With LDA (VWN), we obtain for Nb2VRu6Zn3 in Immm (remark: doubtful: it includes the strain energy of another functional's geometry) an energy relative to the composition-weighted average of NbRu2Zn and VRu2Zn in their Fm-3m forms of 3.307 meV per atom.